First-principles data

DFT-PBEsol gives VSnS4 (space group I-4, no. 82) a density of states within about 0.2 eV of the Fermi energy of 0.417 states/eV per atom. MS-B86bl predicts that Fe5Mn3 (space group I4/mmm, no. 139) has a density of states within about 0.2 eV of the Fermi energy of 0.725 states/eV per atom, a DOS spin polarization near EF of 74.54 % and a maximum spin magnetic moment on a single atom of 2.412 Bohr magnetons. In the lab, unstrained FeGe2 (I4/mcm) shows an ordered moment of 1 μB (for Fe, 4.2 K, approximate). DFT-r2SCAN predicts that FeGe2 (space group I4/mcm) (-0.75% uniaxial strain along [001]) has a density of states within about 0.2 eV of the Fermi energy of 0.399 states/eV per atom, a DOS spin polarization near EF of -7.26 %, a maximum spin magnetic moment on a single atom of 1.953 Bohr magnetons, a strain energy of 0.687 meV atom⁻¹ and an applied uniaxial stress (σ > 0 for tension) of -1.941 GPa. DFT (LDA) gives MAX-phase V2GaC a density of states within about 0.2 eV of the Fermi energy of 0.548 states/eV per atom. HISS gives La2Zn6SiGe (space group Amm2, no. 38) a density of states within about 0.2 eV of the Fermi energy of 0.179 states/eV per atom. DFT-HSE06 predicts that BaAlBr6 (space group Fm-3m, no. 225) (on the lattice of CaAlBr6) has a density of states within about 0.2 eV of the Fermi energy of 0.937 states/eV per atom. vdW-DF3-opt1 predicts that ZrSc2Pt3Hg3 (space group Amm2, no. 38) has a density of states within about 0.2 eV of the Fermi energy of 0.749 states/eV per atom. rSCAN gives delta-Al3Ni2 (space group P-3m1, no. 164) (+0.75% shear strain between [1-100] and [0001]) a density of states within about 0.2 eV of the Fermi energy of 0.240 states/eV per atom. DFT-HSE06 gives Sr2CdGeN (space group P21/m) (-3% biaxial strain in the (001) plane) a density of states within about 0.2 eV of the Fermi energy of 0.325 states/eV per atom and a mean in-plane stress σ∥ (positive = tensile) of -3.297 GPa. DFT-r2SCAN gives RuFe2ZnC (space group P4/mmm, no. 123) (at 10 GPa) a density of states within about 0.2 eV of the Fermi energy of 0.579 states/eV per atom, a DOS spin polarization near EF of -53.96 % and a maximum spin magnetic moment on a single atom of 2.288 Bohr magnetons. DFT-PBEsol gives Co2NiCu3Sn2 (space group Pm, no. 6) (-0.5% uniaxial strain along [001]) a density of states within about 0.2 eV of the Fermi energy of 0.754 states/eV per atom, a DOS spin polarization near EF of -36.13 %, a maximum spin magnetic moment on a single atom of 0.996 Bohr magnetons, a strain energy of 0.174 meV atom⁻¹ and an applied uniaxial stress (σ > 0 for tension) of -0.756 GPa. DFT-PBEsol predicts that RuPd3Ge2Si2 (space group P4mm, no. 99) (+1.5% biaxial strain in the (001) plane, other dimensions held) has a density of states within about 0.2 eV of the Fermi energy of 0.249 states/eV per atom, a DOS spin polarization near EF of 20.36 %, a maximum spin magnetic moment on a single atom of 0.478 Bohr magnetons, a strain energy of 6.912 meV atom⁻¹ and a mean in-plane stress σ∥ (positive = tensile) of 5.136 GPa. TPSS predicts that CaScPb6 (space group P4/mmm, no. 123) (remark: doubtful) has a density of states within about 0.2 eV of the Fermi energy of 0.623 states/eV per atom. DFT-HSE06 gives Ti2V2Cu3 (space group P3m1, no. 156) a density of states within about 0.2 eV of the Fermi energy of 0.750 states/eV per atom. DFT-PBEsol predicts that Sn3Se4 (space group C2/m) (-2% biaxial strain in the (001) plane) has a density of states within about 0.2 eV of the Fermi energy of 0.370 states/eV per atom, a strain energy of 4.530 meV atom⁻¹ and a mean in-plane stress σ∥ (positive = tensile) of -1.284 GPa. DFT-r2SCAN gives MnPt7 (space group I4/mmm, no. 139) (+1.5% uniaxial strain along [110], other dimensions held) a density of states within about 0.2 eV of the Fermi energy of 0.988 states/eV per atom, a DOS spin polarization near EF of 15.37 %, a maximum spin magnetic moment on a single atom of 4.091 Bohr magnetons, a strain energy of 3.695 meV atom⁻¹ and an applied uniaxial stress (σ > 0 for tension) of 5.175 GPa.